- Ba3YIn2O6 (P-3m1, No. 164): r²SCAN real part ε_1 of the complex permittivity for 633 nm light 4.4, dielectric loss factor ε″ at 633 nm wavelength 0.90
- BaAu4Zn6 (P-6m2, No. 187): r²SCAN real part ε_1 of the complex permittivity for 633 nm light -19, dielectric loss factor ε″ at 633 nm wavelength 17
- Ti5C4O (R-3m, No. 166): r²SCAN real part ε_1 of the complex permittivity for 633 nm light 10, dielectric loss factor ε″ at 633 nm wavelength 9.9
- ScPdZnAl (F-43m, No. 216): r²SCAN real part ε_1 of the complex permittivity for 633 nm light -8.3, dielectric loss factor ε″ at 633 nm wavelength 13
- Hf6RuIr5 (P2/m, No. 10): r²SCAN real part ε_1 of the complex permittivity for 633 nm light 1.6, dielectric loss factor ε″ at 633 nm wavelength 21
- Mo2Ru3Ga (P4/mmm, No. 123): r²SCAN real part ε_1 of the complex permittivity for 633 nm light 1.6, dielectric loss factor ε″ at 633 nm wavelength 40
- Ca3Pt4Al4 (I-43m, No. 217): r²SCAN real part ε_1 of the complex permittivity for 633 nm light -11, dielectric loss factor ε″ at 633 nm wavelength 20
- ScZr9In2 (P4/mmm, No. 123): r²SCAN real part ε_1 of the complex permittivity for 633 nm light -6.2, dielectric loss factor ε″ at 633 nm wavelength 22